Simulation summary

formula & space group & observed & functional & remark & result \\
\hline
Ti₃SnN₂ & P6₃/mmc & - & r²SCAN & metallic, and in good metals electrons carry most of the heat & κel at 300 K from the Wiedemann–Franz relation 12 W/m·K; B/G 1.79; longitudinal wave velocity 7.06 km/s; vt 3.99 km/s; average sound velocity 4.44 km/s; Debye temperature θD 568 K; κL,min 1.5 W/m·K \\
calcite-type GaBO₃ & - & - & r²SCAN & - & B NQCC (absolute value) 2.80 MHz; highest ν_NQR(B) 1.40 MHz; electric field gradient Vzz at O -9.38 ×10²¹ V/m²; asymmetry parameter of the electric field gradient at O 0.15; O NQCC (absolute value) 5.81 MHz; highest ν_NQR(O) 1.73 MHz \\
Cr₂NiRh₉ & P4/mmm & - & r²SCAN & - & chromium 3d density of states at the Fermi energy per eV per chromium atom 0.73; nickel 3d density of states at the Fermi energy per eV per nickel atom 0.87; rhodium 4d density of states at the Fermi energy per eV per rhodium atom 0.85 \\
TaNbO₅ & Cc & - & r²SCAN & - & Ta 5d electron count per atom (filled states) 2.3; centroid of the occupied Ta 5d PDOS (E_VBM = 0) -3.83 eV; Nb 4d electron count per atom (filled states) 2.5; centroid of the occupied Nb 4d PDOS (E_VBM = 0) -3.71 eV; O 2p electron count per atom (filled states) 4.8; centroid of the occupied O 2p PDOS (E_VBM = 0) -2.45 eV \\
Sc₄SiTe₃ & P2/c & - & r²SCAN & - & mean Sc Bader volume 12.3 Å³; mean Si Bader volume 32.4 Å³; mean Te Bader volume 38.0 Å³ \\
La₂Ir₄ZnGe₃ & P4̄m2 & - & r²SCAN & - & stiffness matrix element C11 201 GPa; stiffness matrix element C12 145 GPa; stiffness matrix element C13 127 GPa; stiffness matrix element C33 218 GPa; stiffness matrix element C44 55.4 GPa; stiffness matrix element C66 45.9 GPa \\
Y₃NiSi₃ & C2/m & - & r²SCAN & - & stiffness matrix element C11 184 GPa; stiffness matrix element C12 60.2 GPa; stiffness matrix element C13 38.5 GPa; stiffness matrix element C22 190 GPa; stiffness matrix element C23 64.4 GPa; stiffness matrix element C33 191 GPa \\
Bi12SiO20 & I23 & longitudinal speed of sound = 3.83 km/s (298 K) & r²SCAN & - & B/G 2.04; longitudinal wave velocity 3.40 km/s; vt 1.85 km/s; average sound velocity 2.06 km/s; Debye temperature θD 245 K; κL,min 0.63 W/m·K \\
LaYZn2Ge2 & P63/mmc & - & r²SCAN & - & lightness in the CIE L*a*b* color space 76; redness (a*) 4; color parameter b* 4; chroma in the CIE L*a*b* colour space 6 \\
C9H12OS5 & P-1 & - & r²SCAN+rVV10 shifted to the HSE06 gap & - & static index of refraction (electronic only) 1.95; optical dielectric constant 3.80; optical constant n at 589 nm 2.04; zero-frequency electronic birefringence Δn(0) 0.330; double refraction for 589 nm light 0.462; Abbe number 10 \\
PdPt₃Ge₄ & Pm & - & r²SCAN & - & mean Pd Bader volume 16.6 Å³; mean Pt Bader volume 19.3 Å³; mean Ge Bader volume 14.1 Å³ \\
Li2Pb3PaS6 & C2/m & - & r²SCAN & - & electric field gradient Vzz at Li -0.031 ×10²¹ V/m²; asymmetry parameter of the electric field gradient at Li 0.30; Li NQCC (absolute value) 0.030 MHz; highest ν_NQR(Li) 0.015 MHz \\